{"formula": "Cd2OSe", "sg": "Fdd2", "xc": "hybrid DFT (HSE06)", "theoretical minimum direct band gap [eV]": 0.834}
{"formula": "NbPt2S6", "sg": "C2/m", "xc": "PBEsol+DMFT", "maximum PM-phase persistent d-shell moment [Bohr magnetons]": 0.450, "largest instantaneous d-electron local moment [Bohr magnetons]": 1.686, "QP mass enhancement": 1.269}
{"formula": "In4CaSb2", "sg": "R-3m", "xc": "PET-OMAD-S (machine-learned potential)", "remark": "without LO-TO splitting", "highest Γ-point phonon frequency [cm-1]": 165}
{"formula": "LiNaBF5", "sg": "C2/c", "xc": "DFT (PBEsol)", "remark": "doubtful: the cell and its end members may not have kept one structure", "mixing energy relative to Li2BF5 and Na2BF5 in the I41/amd structure [meV per atom]": -1.111}
{"formula": "CdNiYSi2", "sg": "I-4m2", "xc": "DFT (PBEsol)", "remark": "without LO-TO splitting", "highest Γ-point phonon frequency [cm-1]": 474}
{"formula": "ordered Sr2TeBr1.5Cl0.5", "sg": "Cm", "xc": "r²SCAN+D3(BJ)", "remark": "doubtful", "orientationally averaged effective hole mass (harmonic average) [m_0]": 0.794}
{"formula": "YScO2S", "sg": "P4mm", "xc": "PET-OMat-S (machine-learned potential)", "bulk elastic modulus [GPa]": 97}
{"formula": "GaAuSe2", "sg": "I-42d", "case": "using the AgGaSe2 cell parameters", "xc": "PET-MAD-S 1.6 (machine-learned potential)", "remark": "without LO-TO splitting", "highest Γ-point phonon frequency [cm-1]": 226}